Simulation summary

When monolayer PtSe2 on a polar monolayer of α-In2Se3-type In2Te3 (2×2 on √3×√3 cells, rotated by 30°, the polar layer strained to fit, the polar layer's dipole away from PtSe2, which lies on its sixfold side) is calculated with optB86b-vdW (remark: not checked against measurements; sensitive to the choice of valence shells), the E$_{b}$ is 18.03 meV/Å² and the spacing of the atomic planes bounding the van der Waals gap is 3.310 Å.
When a titanium-for-magnesium substitution (TiMg) in ordered Mg$_{0.25}$Zn$_{0.75}$Se (P-43m) (an ordered alloy, with the pure elements as reservoirs) is calculated with r2SCAN with HSE06 band edges (remark: not checked against measurements), the defect formation energy E^f for a mid-gap Fermi level is 0.91 eV and the defect charge state q (E$_{F}$ at midgap) is 1 e.
We ran PBEsol on the band of the Si-O stretch of OH bonded to Hf and Si (one mode per cell) at the reacting site after the step O-HfCl3* + O → O-HfOCl2* + Cl (earlier: HfCl4 binds at O-H and loses Cl as HCl) on α-cristobalite SiO2(101) with 4.9 single silanols per nm² (1.6 nm² cell) (remark: not checked against measurements; the product may have lower forms) and found that its infrared intensity I$_{⊥}$ (per cell, field perpendicular to the surface plane) is 38 km/mol.
We ran HISS on a fluorine-for-oxygen substitution (FO) in ordered Hf$_{0.5}$Zr$_{0.5}$O$_{2}$ (Pc) (on the O site with 1 Hf + 2 Zr neighbours at a mean 2.11 Å, net spin 0 μB at charge +1 and 1 μB at charge 0, in a metastable form at charge +1) and found that its configuration-coordinate difference ΔQ between the q = +1 and q = 0 equilibrium geometries is 1.63 amu^½ Å and its ΔR$_{max}$ between charge states +1 and 0 is 0.15 Å.
We ran r2SCAN with a full core hole on a hydroxyl's O at interstitial H (charge +1) in amorphous mixed oxide of indium, gallium and zinc in the atomic proportions 2:1:2 (remark: such values missed their lab check; a learned potential made the glass; some sites aren't minima in HSE06; some sites include a lasting rearrangement of the glass) and found that its O K-edge XAS centroid shift std. dev. (1σ, 28 sites) is 0.24 eV, its averaged shift in the mean absorption energy of the O K edge relative to the same atom without the defect, 4 sites bonded to 2 In is 0.94 eV, its O K-edge XAS center-of-mass shift vs. the same atom with no defect (avg. of the 3 sites with 2 O–In and 1 O–Ga bonds) is 1.14 eV, its O K-edge XAS center-of-mass shift vs. the same atom with no defect (avg. of the 6 sites with 2 O–In and 1 O–Zn bonds) is 1.14 eV, its O K-edge XAS center-of-mass shift vs. the same atom with no defect (avg. of the 4 sites with 1 O–In and 1 O–Zn bonds) is 0.89 eV and its O K-edge XAS center-of-mass shift vs. the same atom with no defect (avg. of the 4 sites with 1 O–In and 2 O–Zn bonds) is 0.71 eV.
We ran HSE06 on r2SCAN geometries on an H atom (neighbours Ga at 1.66 Å (which has 4 O), Zn at 1.77 Å (4 O); nearest O at 2.43 and 2.48 Å) at an O vacancy holding one H (charge -1; as H on metal; the missing O was bonded to 2 In and 1 Zn; nearest metals In at 1.8 Å, In at 1.9 Å, Zn at 2.2 Å, Ga at 2.8 Å and Ga at 3.0 Å) in a-InGaZnO$_{4}$ (remark: such values missed their lab check, which had only other elements; a learned potential made the glass; the structure isn't a minimum in HSE06; it may ionize in a larger cell; metals trap two of the electrons, and in HSE06 such forms are almost never as stable as charge +1) and found that its ²H quadrupole coupling C_Q (eQV_zz/h) is 0.065 MHz and its EFG asymmetry parameter η is 0.28.
When the reaction Rh(MeCp)(chd)* → Rh(chd)* + (MeCp)* on Rh(111) precovered with 7.6 O per nm² (1.57 nm² cell, chd: 1,3-cyclohexadiene) is calculated with rev-vdW-DF2 (remark: this method missed its lab check on clean surfaces' barriers; the layer has a lower arrangement that the search missed; the search may have missed a lower arrangement of the layer; any barrier to entering the layer is left out), the transition-state energy referenced to the vapour-phase reactant is -0.05 eV.
When an interstitial oxygen atom (O$_\text{i}$) in wurtzite InN (P6$_{3}$mc) (charge +1, 1 unpaired electron, no free-carrier scattering, 1e20 defects/cm³, averaged over directions) is calculated with PBEsol (partly with r2SCAN force constants) + T-matrix and Boltzmann transport (remark: the same calculation in r2SCAN missed its lab check on dopants that give free carriers; the defect's scattering is probably a little low; leaves out scattering by the defect's spin or reorientation; from a small supercell, whose images affect the defect strongly; the host's gap nearly or wholly closes in this functional; rough, as an atom is too loosely held to be harmonic), the reduction in lattice thermal conductivity at 300 K is 56 % and the increase in thermal resistivity at 300 K is 11 m K/kW.
We ran PBE0-D3(BJ) on a saddle from the learned potential OrbMol-v2 on the gas-phase ligand exchange Ir(acac)(CO)2 + Zn(C2H5)2 → Ir(C2H5)(CO)2 + Zn(C2H5)(acac) (acac: acetylacetonate) (remark: not checked against measurements; DFT didn't confirm this saddle) and found that its electronic energy of the singlet transition state relative to the separated reactants is -18.8 kJ/mol.
We ran PBE0-D3(BJ)//ωB97X-D3(BJ) on the gas-phase ligand exchange WOF4 + BCl3 → WOClF3 + BCl2F (remark: not checked against measurements) and found that its Δ$_{r}$H(298 K) is -35.4 kJ/mol.
When the intermediate in the aqueous cleavage of the Si-O bond of Si(OSiH3)(CH3)2-OSiH3 (a cluster model of a low-k organosilicate) by F⁻ (3 further explicit waters, etchant at 1 mol/L, associative path; at this point: adduct) is calculated with B3LYP-D4/C-PCM, the d(Si–O) for the bond to the leaving group is 1.773 Å, the d(Si–F) of the new bond is 1.930 Å and the new bond–leaving group bond angle is 174 deg.
We ran rev-vdW-DF2 on the band of the C-C stretch of CH bonded to two C and Pt (mixed with the bend of CH bonded to two C and Pt; the higher in wavenumber of 2 such; one mode per cell) at the reacting site after the step Pt(MeCp)Me3 → C9H15Pt* + H* (Pt(MeCp)Me3 dissociates at a C-H bond of the ring's methyl) on O/Ir(111) at θ = 1/4 ML, fcc hollow sites, (2×2) (1.0 nm² cell) (remark: such values missed their lab check in r2SCAN+rVV10; the product may have lower forms) and found that its ν̃_harm is 1458 1/cm.
We ran r2SCAN with HSE06 band edges on a sodium-for-gallium substitution (NaGa) in ordered Ga$_{0.75}$Al$_{0.25}$P (P-43m) (an ordered alloy, in the growth that favours it most, with chemical potentials relative to the elements of -0.71 eV for Na and -0.74 eV for Ga) (remark: the defect may not keep this charge in a larger cell; not checked against measurements) and found that its formation energy at the VBM for charge state +3 is 4.17 eV.
When Mo(NH$_{3}$)I$_{3}$* → MoI$_{3}$* + NH$_{3}$* on the Mo/N-terminated β-Mo$_{2}$N(001) surface is calculated with optB88-vdW//rev-vdW-DF2 (remark: the same calculation in rev-vdW-DF2 missed its lab check; close to its periodic image, so may depend on the cell's size; no saddle, as the path falls straight to the products; further bonds break past the saddle), the E$_{a}$ along the proposed path (from the adsorbed reactant) is 0.31 eV.
We ran r²SCAN on a Ga atom (neighbours O at 1.83, 1.90 and 1.94 Å; nearest metal In at 2.66 Å; 3.15 Å from the defect) with the most spin in its sphere at an O vacancy holding one H (charge 0; as H on metal; the missing O was bonded to 3 In; nearest metals In at 1.9 Å, In at 2.3 Å, In at 2.8 Å, In at 3.1 Å and Ga at 3.1 Å) in amorphous In-Ga-Zn oxide (In:Ga:Zn = 4:1:1) (remark: not checked against measurements; a learned potential made the glass; the structure isn't a minimum in HSE06; this method's Ga and In couplings were 30 to 70% too small in two measured radicals; the isotropic part lacks core polarization; this form is never the stable one in HSE06) and found that its isotropic ⁶⁹Ga hyperfine interaction A$_{iso}$ is 989 MHz, its ⁶⁹Ga hyperfine tensor eigenvalue closest to zero is 934 MHz, its ⁶⁹Ga hyperfine principal value (intermediate in magnitude) is 944 MHz and its gallium-69 principal hyperfine parameter A of largest magnitude is 1088 MHz.
When a Cl atom (bonded to P; one of 3 alike) of intact adsorbed PCl3 on clean C54 TiSi$_{2}$(001) surface (coverage 0.64 per nm²) is calculated with PBEsol ΔSCF on r2SCAN+rVV10 geometries (remark: not checked against measurements; the thin slab distorts; the surface is metastable, as it has a lower form; at best metastable, as a reacted form is lower), the Cl 2p3/2 binding energy shift relative to Cl bonded to P in gas-phase PCl$_{3}$ (work function of the adsorbate-free surface added) is -3.29 eV.
When an iodine-for-arsenic substitution (IAs) in ordered AlSb$_{0.125}$As$_{0.875}$ (F-43m) (an ordered alloy, on the 4b site with 4 Al neighbours at a mean 2.48 Å) is calculated with HSE06 (remark: a further charge may be stable), the highest stable charge state is 2 e and the lowest stable charge state is 0.00 e.
We ran DD-PBE0 on HSE06 geometries on an aluminum-for-boron substitution next to a nitrogen-on-boron antisite defect (AlB–NB) in h-BN (at the measured lattice, charge -1, spin 1/2, about C1 symmetry, nucleus: B with 3 N at 1.48 to 1.50 Å, with the most spin) (remark: this charge is never the stable one; a lower, rearranged state exists) and found that its ¹¹B isotropic HFCC is 43.4 MHz, its ¹¹B anisotropic hyperfine constant b (A∥ = a + 2b) is 20.0 MHz, its ¹¹B nuclear quadrupole coupling eQV_zz/h is 1.53 MHz and its ∫(ρ↑ − ρ↓) dV over the atom's Voronoi cell is 0.321 electrons.
We ran harmonic transition-state theory on RPBE//rev-vdW-DF2 on the reaction Ti(N(CH3)2)3(Cp)* → Ti(CH3NCH2)(N(CH3)2)2(Cp)* + H* on N/Ti-terminated TiN(100) (remark: the barrier may be too low, as DFT didn't follow the whole path) and found that its common logarithm of the rate constant of the back reaction in s⁻¹ per site, at 300 °C and unit coverages is 2.9 and its log10 of the reaction probability per incident gas molecule at 300 °C is -34.1.
We ran PBEsol on HSE06 geometries on F on O's site next to Sr on Zr's site in monoclinic ZrO2 (P21/c) (charge 0, spin 1/2, on the O site with 3 Zr at a mean 2.09 Å, about C1 symmetry, nucleus: Zr with 7 O at 1.99 to 2.37 Å, 2.12 Å from the atom with the most spin) (remark: this charge is never the stable one; the isotropic part lacks core polarization) and found that its anisotropic component (A∥ − A$_{iso}$)/2 of the ⁹¹Zr hyperfine tensor is -1.49 MHz.
When a surface Si atom (bonded to 3 N, and to F of the adsorbate; 0.4 Å below the adsorbate-free surface's top heavy atom) beside intact adsorbed SF6 on bare β-Si$_{3}$N$_{4}$ (0001) surface (coverage 0.67 per nm²) is calculated with PBEsol ΔSCF on r2SCAN+rVV10 geometries (remark: its lab check passed, but had no case like this; the surface is metastable, as it has a lower form; at best metastable, as a reacted form is lower), the Si 2p3/2 BE (vs. E$_{vac}$ of the adsorbate-free surface, one-point calibration to experiment) is 107.45 eV and the Si 2p3/2 binding energy shift relative to the substrate peak is 0.72 eV.
We ran PBE0-D3(BJ)/SMD//B3LYP-D4 on the wet-chemical oxidation of the Ge-Si bond in native-oxide-capped SiGe (Ge(OSiH$_{3}$)$_{2}$(SiH$_{3}$)-SiH$_{3}$ cluster) by aqueous H$_{2}$O$_{2}$ (3 further explicit waters, etchant at 1 mol/L, multistep oxidation) (remark: this method missed its lab check) and found that its IM1 Gibbs energy minus the sum of the isolated reactant Gibbs energies (bond unbroken, T = 25 °C) is 75.4 kJ/mol, its Gibbs free energy of the second intermediate (bond cleaved, nothing in its place) relative to the separated reactants at 25 °C is 61.1 kJ/mol and its Gibbs energy of the third transition state relative to the separated reactants (Ge-O forms, O-O breaks and 2 H transfers, 25 °C) is 88.1 kJ/mol.
We ran r2SCAN+rVV10 + harmonic transition-state theory on rescaled r2SCAN geometries and vibrations on interstitial carbon (C$_\text{i}$) diffusion in V$_{2}$N (P-31m) (on the way C takes a site of N and pushes that atom out, in the fastest direction, along [001], under 1 bar each of CH4 and H2, as if the solution stayed dilute and no compound formed) (remark: not checked against measurements; the lowest interstitial has a host atom off its site, which may take a high barrier to reach; in the undisturbed crystal it would dissolve less, bind to vacancies more strongly and perhaps move faster; one saddle of the network is mostly a move of host atoms, with an assumed prefactor; beyond the dilute limit, so only a formal value) and found that its log₁₀ of the permeability Φ (atoms m⁻¹ s⁻¹) at 400 °C is 2.6 and its log₁₀ of the permeability Φ (atoms m⁻¹ s⁻¹) at 800 °C is 12.1.
When a lead-for-zinc substitution (PbZn) in cubic ZnSe (net spin 1 μB at charge +1 and 0 μB at charge 0) is calculated with r²SCAN (remark: such energies were too low in their lab check), the vertical emission energy for radiative electron capture at charge state +1 is 1.02 eV, the E$_{opt}$ (vertical), electron photoionization to the conduction band from charge 0 is 1.57 eV, the vertical luminescence energy for valence-band hole capture, initial defect charge 0 is 0.31 eV and the vertical optical transition energy for hole ionization at q = +1 is 0.85 eV.
When SiH3Cl adsorbed on Si-terminated tetragonal MoSi2(112) precovered with 4.0 PF3 per nm² (1.24 nm² cell) is calculated with rev-vdW-DF2 (remark: an adsorbed state may be short-lived; the layer has a lower arrangement that the search missed; the search may have missed a lower arrangement of the layer), the net charge of the adsorbed species by Bader analysis is -0.04 e, the work function change upon adsorption, ΔΦ is 0.24 eV and the largest harmonic frequency of the adsorbed species is 2199 1/cm.
We ran G0W0@ωB97X-D3(BJ)//ωB97X-D3(BJ) on gaseous Rh(allyl)(CO) (name: (allyl)(carbonyl)rhodium) (remark: not checked against measurements) and found that its binding energy of occupied level 13 counted down from the HOMO, degenerate levels counted once is 18.9 eV, its binding energy of occupied level 14 counted down from the HOMO, degenerate levels counted once is 21.9 eV, its binding energy of occupied level 15 counted down from the HOMO, degenerate levels counted once is 25.5 eV and its binding energy of occupied level 16 counted down from the HOMO, degenerate levels counted once is 34.1 eV.
We ran r²SCAN on an O atom (bonded to 1 In and 2 Zn; to 2 In and 2 Zn without the defect; 2.46 Å from the defect) at an O vacancy with one H 2.4 Å away (charge -1; as H on metal; the missing O was bonded to 2 In, 1 Ga and 1 Zn; the metals nearest to the vacant site are In at 1.5 Å, In at 1.8 Å, Zn at 2.6 Å, Ga at 2.9 Å and Zn at 3.7 Å) in amorphous mixed oxide of indium, gallium and zinc in the atomic proportions 5:1:3 (remark: not checked against measurements; a learned potential made the glass; it may ionize in a larger cell; metals trap two of the electrons, and in HSE06 such forms are almost never as stable as charge +1; without the cell's charged background, about 0.2 eV higher per unit of positive charge; with the core hole its sign may differ) and found that its initial-state chemical shift of the O 1s binding energy from its mean in the defect-free film is -0.85 eV and its initial-state O 1s core-level shift (CLS) from the same atom's binding energy in the pristine structure is -0.88 eV.
We ran r²SCAN on TiB$_{2}$ (P6/mmm) (AlB2-type structure, in shear on (0001) along [2-1-10], other stresses relaxed) and found that its effective elastic constant of the slowest sound wave at shear strain γ = 24.5% is 51.7 GPa.
When the surface reaction CHCCHC_ads → CCHCC_ads + H_ads on RuAl(110), Al/Ru termination is calculated with optB88-vdW//rev-vdW-DF2 (remark: the same calculation in rev-vdW-DF2 missed its lab check), the activation energy from the adsorbed reactant is 0.80 eV.
We ran r²SCAN on an O atom (bonded to 3 In and 1 Zn; 2.97 Å from the defect) at an O vacancy with one H 4.3 Å away (charge -1; as H on metal; the missing O was bonded to 2 In and 2 Zn; the metals nearest to the vacant site are In at 1.7 Å, Zn at 1.9 Å, Zn at 2.0 Å, Zn at 2.6 Å and Zn at 3.3 Å) in amorphous In-Ga-Zn oxide (In:Ga:Zn = 1:1:2) (remark: such values missed their lab check; a learned potential made the glass; it may ionize in a larger cell; metals trap two of the electrons, and in HSE06 such forms are almost never as stable as charge +1; includes a lasting rearrangement of the glass) and found that its electric quadrupole coupling constant C_Q of the O-17 nucleus is -2.07 MHz and its EFG asymmetry parameter η is 0.25.
When non-polar orthorhombic (Pbcn) Hf0.5Zr0.5O2 with Ge on 3.12% of the cation sites and Ce on 3.12% of the cation sites (stress-free, one quasi-random Hf15Zr15GeCeO64 cell) is calculated with r2SCAN+rVV10 (remark: not checked against measurements), the energy above the polar orthorhombic phase (Pca2_1) is 73.0 meV per formula unit.
When a tellurium-for-oxygen substitution (TeO) in sapphire (Al$_{2}$O$_{3}$) (net spin 0 μB at charge +4 and 1 μB at charge +3) is calculated with HSE06 (remark: it has rearranged away from the named sites; one charge is never the lowest (negative U); an unsure charge correction), the (3+/4+) defect level above the top of the valence band is 3.39 eV and the (3+/4+) defect level below the bottom of the conduction band is 4.72 eV.